Computed values

| compound | symmetry | system | theory | remark | result |
|---|---|---|---|---|---|
| TiV5 | C2/m | - | hybrid DFT (HSE06) | - | DOS within ~0.4 eV of EF 1.093 states/eV per atom |
| Ba2Nb13ZnO18 | Fmm2 | - | r²SCAN+D3(BJ) | - | DOS within ~0.4 eV of EF 0.274 states/eV per atom |
| Ni2KTe2 | Fmmm | - | DFT (LDA) | - | DOS within ~0.4 eV of EF 1.006 states/eV per atom |
| Co2BaGe2 | I4/mmm | Zn substitutional on Co, 10% Zn | DFT (LDA) | - | DOS within ~0.4 eV of EF 0.695 states/eV per atom |
| MoN | P3m1 | Zr substitutional on Mo, 1 in 18 | DFT (r2SCAN) | - | DOS within ~0.4 eV of EF 0.530 states/eV per atom |
| orthorhombic RuB2 | - | S substitutional on B, 1 in 16 | DFT-PBEsol | - | DOS within ~0.4 eV of EF 0.280 states/eV per atom |
| Al3GaCo3 | R-3m | - | EV93 | - | DOS within ~0.4 eV of EF 0.494 states/eV per atom; spin polarisation in the vicinity of the Fermi level 16.03 %; maximum atom-resolved spin moment 0.285 μ_B |
| L12-ordered CuAu3 | - | Rh substitutional on Au, 1 in 24 | DFT-PBEsol | - | DOS within ~0.4 eV of EF 0.304 states/eV per atom |
| CaTi2O4 | Cmcm | - | HSE12s | - | DOS within ~0.4 eV of EF 0.034 states/eV per atom |
| Ca8PdAu5 | I-4 | neutral Ca interstitial, 28-atom cell | vdW-DF-C09 | - | DOS within ~0.4 eV of EF 0.570 states/eV per atom |
| Rh5W | Amm2 | neutral vacant Rh site (site 2 of 5), 36-atom cell | DFT-PBEsol | - | DOS within ~0.4 eV of EF 1.034 states/eV per atom |
| Cd2Cu3Ga | P63/mmc | - | mBEEF | doubtful | DOS within ~0.4 eV of EF 0.184 states/eV per atom |
| Hf2CSb | P63/mmc | neutral vacant Hf site, 32-atom cell | HISS | - | DOS within ~0.4 eV of EF 0.377 states/eV per atom |
| Y4Rh3Bi8 | P-4m2 | neutral Y-on-Rh antisite (site 2 of 3), 30-atom cell | DFT (r2SCAN) | - | DOS within ~0.4 eV of EF 0.596 states/eV per atom |
| Os2PO5 | I41/amd | - | DFT (r2SCAN) | - | DOS within ~0.4 eV of EF 0.092 states/eV per atom |
| PtSeTe | C2/m | Sb substitutional on Te, 1 in 12 | DFT (r2SCAN) | - | DOS within ~0.4 eV of EF 0.313 states/eV per atom |
| GaCuPdIr | F-43m | Cd substitutional on Ga, 1 in 8 | DFT (r2SCAN) | - | DOS within ~0.4 eV of EF 0.468 states/eV per atom |
| Li4MgCdCo2N4 | Pm | - | DFT (LDA) | not the ground state | DOS within ~0.4 eV of EF 0.501 states/eV per atom; spin polarisation in the vicinity of the Fermi level -11.48 %; maximum atom-resolved spin moment 1.476 μ_B |
| Nb3Si2 | P4/mbm | - | MVS | - | DOS within ~0.4 eV of EF 0.540 states/eV per atom |
| Ni2YCaAs2 | P-3m1 | - | DFT (r2SCAN) | - | DOS within ~0.4 eV of EF 0.516 states/eV per atom |
| MoP | P3m1 | Mg substitutional on Mo, 1 in 18 | hybrid DFT (HSE06) | - | DOS within ~0.4 eV of EF 0.310 states/eV per atom |
| La2FeGa10 | Fmmm | Zn substituting for Ga (site 2 of 4), 1 in 20 | DFT-PBEsol | not the ground state | DOS within ~0.4 eV of EF 0.456 states/eV per atom; spin polarisation in the vicinity of the Fermi level -36.00 %; total magnetic moment per cell 2.271 μ_B; maximum atom-resolved spin moment 1.219 μ_B |
| Al3Pt4La2Si | P-4m2 | - | WC | - | DOS within ~0.4 eV of EF 0.607 states/eV per atom |
| AlCrTi4C2 | P-6m2 | Mg substitutional on Ti (site 1 of 2), 6.25% Mg | TM | - | DOS within ~0.4 eV of EF 0.623 states/eV per atom; spin polarisation in the vicinity of the Fermi level 11.23 %; total magnetic moment per cell 8.514 μ_B; maximum atom-resolved spin moment 2.719 μ_B |
| ordered ScP0.5As0.5 | P63/mmc | - | BEEF-vdW | - | DOS within ~0.4 eV of EF 0.171 states/eV per atom |
| ordered Pt2AgSe3.5S0.5 | C2 | close pair | DFT (r2SCAN) | - | DOS within ~0.4 eV of EF 0.466 states/eV per atom; E(pair) − E(isolated defects) -0.026 eV |
| Al4NiPt2Cu | Pmmm | - | DFT-PBEsol | - | DOS within ~0.4 eV of EF 0.301 states/eV per atom; Γ-point frequency of the computational cell's topmost phonon branch 367.0 1/cm; ΔH_mix relative to Pt3NiAl4 (P4/mmm) and Cu3NiAl4 (P4/mmm) -16.75 meV/atom |
| NiSiP2 | P-4m2 | neutral P on the Ni site, 32-atom cell | DFT (LDA) | - | DOS within ~0.4 eV of EF 0.343 states/eV per atom |
| Pb3Sn2Se5S | C2/m | - | hybrid DFT (HSE06) | - | DOS within ~0.4 eV of EF 0.167 states/eV per atom |
| Ni2BaGe | P63/mmc | As substitutional on Ge, 1 in 8 | DFT-PBEsol | - | DOS within ~0.4 eV of EF 0.708 states/eV per atom |
| Cu3AsS4 | P-43m | neutral Zn interstitial, 32-atom cell | DFT (r2SCAN) | doubtful: a label or description may not fit the structure that was computed | DOS within ~0.4 eV of EF 0.265 states/eV per atom |
| ordered Hf0.75Zr0.25Ru | Pmmm | neutral H interstitial, 32-atom cell | DFT-PBEsol | - | DOS within ~0.4 eV of EF 0.369 states/eV per atom |